DFT results

An In atom (neighbours O at 2.09, 2.12, 2.16, 2.23 and 2.24 Å; nearest metal Ga at 3.16 Å; 4.3 Å from the defect) at an O vacancy (charge +1; the missing O was bonded to 1 In and 2 Ga; nearest metals Ga at 1.8 Å, Ga at 2.1 Å, In at 2.3 Å, In at 3.1 Å and In at 3.5 Å) in amorphous In-Ga oxide (In:Ga = 2:1) was studied in LAK on r2SCAN geometries (remark: a learned potential made the glass; it may ionize in a larger cell; this form is never the stable one in HSE06), where its atomic s spin population ρs in the PAW sphere equals 0.003 electrons, its l = 1 projected spin population in the atom's PAW augmentation sphere equals 0.000 electrons and its atomic d spin population ρd within the PAW radius equals 0.000 electrons.
Within LAK on r2SCAN geometries, an O atom (bonded to 1 Ga and 3 Zn; 3.95 Å from the defect) at interstitial H (charge -1; as H on metal; nearest metals Zn at 1.6 Å, Zn at 1.8 Å, Ga at 2.8 Å, Ga at 2.9 Å and Ga at 3.1 Å) in amorphous Ga-Zn-O with Ga:Zn = 1:2 (remark: such values missed their lab check; a learned potential made the glass; usually not the lowest form at this charge) is found to have a ¹⁷O quadrupolar coupling constant C_Q of -2.69 MHz.
Within DFT-r2SCAN, the Al-Al pair (Al on Cu's site) in Cu (Fm-3m) (108-site supercell, 2.70 Å apart, on lattice sites 2.53 Å apart, sharing 4 host neighbours) is found to have a change in relaxation volume upon pair formation of 0.3 Å3, a max. displacement of a matrix atom of 0.05 Å, a partial charge on aluminum from Bader analysis of 1.67 e, a minimum Al-Cu distance of 2.48 Å and an off-center displacement of Al of 0.09 Å.
A surface O atom (bonded to 2 Ga, and to Hf of the adsorbate; 1.8 Å below the adsorbate-free surface's top heavy atom) beside the adsorbed product of the step O-H* + HfCl4 → O-HfCl3* + HCl on hydroxylated β-Ga2O3(010), with 5.8 terminal OH and 5.8 bridging OH per nm² (coverage 0.73 per nm²) was studied in r2SCAN ΔSCF on r2SCAN+rVV10 geometries (remark: its lab check passed, but had no case like this; the product may have lower forms), where its O 1s XPS peak position on a binding-energy scale zeroed at the adsorbate-free surface's vacuum level and calibrated with one measured line equals 535.98 eV, its ΔBE(O 1s) vs. the substrate peak equals 0.24 eV, its initial-state contribution to the substrate-referenced oxygen 1s binding-energy shift equals 0.26 eV and its O 1s final-state shift vs. the substrate line equals -0.02 eV.
the ionizing electron–Ni(CO)2(OH2) collision in the gas phase that yields the Ni(CO)(OH2) cation, a neutral CO fragment and 2 free electrons was studied in CCSD(T)//ωB97X-D3(BJ) (remark: not checked against measurements; a large triples correction), where its thermodynamic threshold energy at 0 K equals 8.24 eV.
Within r2SCAN on r2SCAN+rVV10 geometries, an O atom (in Cl3HOTa; bonded to H and Ta) of the adsorbed product of the step O-TaCl4* + H2O → O-TaCl3(OH)* + HCl (earlier: TaCl5 binds at O-H and loses Cl as HCl) on a-InGaZnO4 functionalized with OH at 6.9 groups/nm² (at a coverage of 0.86/nm²) (remark: one small patch, and a learned potential made the glass; the surface is metastable, as it has a lower form; the product may have lower forms) is found to have a Bader charge on O in the ground state of -1.15 e, a Bader charge of O with the core hole (hole charge included) of -0.90 e and a Bader electrons gained by the adsorbate upon core-hole creation (overestimates the charge transfer) of 0.21.
The reaction O-H* + Hf(NEtMe)4 → O-Hf(NEtMe)3* + HNEtMe (first ligand exchange) on hydroxylated HfO2 (monoclinic) (001), 7.6 bridging OH/nm^2 (surface supercell of 1.06 nm²) was studied in RPBE//r2SCAN+rVV10 (remark: not checked against measurements; crowded by its periodic images), where its adsorption energy of the reactant before it reacts (negative values mean binding) equals 1.80 eV.
Within rev-vdW-DF2, the band of the Si-H stretch of SiH bonded to three Si (one mode per cell) at the reacting site after the step Si2H6(g) → Si2H5* + H* (at neighbouring atoms of two dimers in one row (bare Si and bare Ge)) on clean 2×1-reconstructed Si(001) surface (simulation cell of 2.4 nm²) (remark: not checked against measurements; the product may have lower forms) is found to have a per-cell infrared absorption intensity for light polarized normal to the surface of 11 km/mol.
the gas-phase ion-pair formation e⁻ + MoO2Cl2(NHMe2) → MoOCl2(NHMe2)⁺ + O⁻ + e⁻ was studied in B2GP-PLYP-D3(BJ)//ωB97X-D3(BJ) (remark: not checked against measurements), where its thermodynamic threshold energy at 0 K equals 11.63 eV.
dissociative ionization of gaseous IrOF2 into IrF2 + O⁺ + 2 e⁻ by electron impact was studied in B2GP-PLYP-D3(BJ)//ωB97X-D3(BJ) (remark: not checked against measurements; includes a large, rough spin-orbit shift), where its thermodynamic threshold energy at 0 K equals 18.07 eV.
Within a collision-limit estimate on CCSD(T)//PBE0-D3(BJ), the gas-phase reaction LaBr → La + Br (remark: not checked against measurements; a ground state's spin is unsure; spin-orbit coupling is treated only roughly) is found to have an upper-bound log10 k(p→∞) at 200 °C, with k in s⁻¹ of -32.7, an upper-bound log10 k(p→∞) at 300 °C, with k in s⁻¹ of -24.5 and an upper-bound log10 k(p→∞) at 400 °C, with k in s⁻¹ of -18.7.
the Al-terminated θ-CuAl2(001) slab with one B-for-Al substitution in its top atomic layer (B displaced from the lattice site after relaxation) was studied in BEEF-vdW on rescaled rev-vdW-DF2 geometries (remark: the same calculation in rev-vdW-DF2 missed its lab check on pure metals; reference state: run without spin, though it may be magnetic), where its segregation energy relative to the equivalent site 4.7 Å below the surface (negative if this site is favored) equals -0.71 eV.
Al/Ni-terminated NiAl(110) with adsorbed CH3CH(CH)CH3 was studied in rev-vdW-DF2 (remark: this method missed its lab check), where its formation energy ΔEf with respect to gaseous CH4 and H2 equals 3.16 eV.
Within r2SCAN + a wind-force scattering model, the exchange of a solute Rh atom with a neighboring Ag vacancy in Ag (Fm-3m) (2.9 Å hop along (0, 0.5, 0.5) in fractional coordinates) (remark: this method missed its lab check) is found to have an electron-wind parameter K = ρZ_wind for I ∥ jump vector, counted negative when the wind drives the atom along the electron flow of -343 micro-ohm cm.
CrB-type TaB was studied in r2SCAN with spin–orbit coupling + Boltzmann transport (remark: the same calculation in r2SCAN missed its lab check), where its a-axis phonon-limited resistivity at 673 K equals 38.2 micro-ohm cm, its phonon-limited electrical resistivity along b at 673 K equals 26.0 micro-ohm cm, its electron-phonon resistivity at 673 K along [001] equals 26.2 micro-ohm cm and its direction-averaged phonon-limited resistivity at 673 K equals 29.2 micro-ohm cm.
Within optB88-vdW//r2SCAN+rVV10, tetrakis(tert-butoxo)hafnium adsorbed on a full inhibitor layer of butanethiol (bound by BuSH → C4H9S* + ½ H2; 5.7 per nm²) on clean Ru(0001) (supercell area of 1.57 nm²) (remark: not checked against measurements) is found to have a molecular ΔE_ads (negative for binding) of -1.08 eV.